DFT results

Crystal; Space group; System; Theory; Remark; Result
ZrS2I2; C2/m; neutral I-on-S antisite (site 1 of 2), 30-atom cell; HSE06+D3(BJ); -; "calculated largest spacing between adjacent energy levels near the Fermi level 1.427 eV; calculated E_LUMO − E_HOMO 1.427 eV; cell spin magnetic moment 1 μ_B; max. atomic spin moment ms 0.380 μ_B"
Bi2O2Se; I4/mmm, #139; substitutional Cd impurity at the Bi site (Cd_Bi), substituted fraction x = 1/10; hybrid DFT (HSE06); doubtful: a hybrid seldom loses a moment, so this one has probably kept a false state from its start; "calculated largest spacing between adjacent energy levels near the Fermi level 1.473 eV; calculated E_LUMO − E_HOMO 0.000 eV; cell spin magnetic moment 0.000 μ_B; max. atomic spin moment ms 0.000 μ_B"
CrMnF5; C2/c, #15; -; hybrid DFT (HSE06); -; "calculated largest spacing between adjacent energy levels near the Fermi level 3.844 eV; calculated E_LUMO − E_HOMO 3.844 eV; max. atomic spin moment ms 4.396 μ_B"
BiHgBaNa; F-43m, #216; -; hybrid DFT (HSE06); -; "calculated largest spacing between adjacent energy levels near the Fermi level 1.090 eV; calculated E_LUMO − E_HOMO 1.090 eV"